formula; space group; case; measured; functional; result
CaPd3; Pm-3m; -; -; r2SCAN; "volumetric mass density 8.74 g/cm^3; cohesive energy (E_coh) 4.12 eV per atom; D(EF) 0.724 per eV per atom"
MnSiP; Cmce; -; -; r2SCAN; "volumetric mass density 5.19 g/cm^3; decomposition energy ΔEd (compound minus competing phases) 146 meV atom⁻¹; cohesive energy (E_coh) 3.99 eV per atom"
iridium oxide; P-3m1; no spin; "IrO2 (P42/mnm): density 11.7 g/cm³; IrO2 (tetragonal, P42/mnm): cohesive energy 4.6736 eV per atom (0 K)"; r2SCAN; "volumetric mass density 10.26 g/cm^3; cohesive energy (E_coh) 4.91 eV per atom; D(EF) 0.954 per eV per atom"
LaPd2Si2; I4/mmm; -; -; r2SCAN; "volumetric mass density 7.38 g/cm^3; D(EF) 0.46 per eV per atom"
Cu3PSe4; Pmn21; -; -; r2SCAN+rVV10; "volumetric mass density 5.55 g/cm^3; decomposition energy ΔEd (compound minus competing phases) -25 meV atom⁻¹; cohesive energy (E_coh) 3.54 eV per atom"
Hf3TaN5; Cm; -; -; r2SCAN; "volumetric mass density 11.97 g/cm^3; decomposition energy ΔEd (compound minus competing phases) 67 meV atom⁻¹; cohesive energy (E_coh) 7.36 eV per atom; D(EF) 0.21 per eV per atom"
CuS; F-43m; -; CuS (hexagonal, P63/mmc): density 4.76 g/cm³ (298 K); PBEsol; "volumetric mass density 4.72 g/cm^3; D(EF) 0.80 per eV per atom"
LiLuHg6; P-6m2; -; -; r2SCAN; "volumetric mass density 12.99 g/cm^3; decomposition energy ΔEd (compound minus competing phases) 0 meV atom⁻¹; cohesive energy (E_coh) 1.35 eV per atom; D(EF) 0.36 per eV per atom"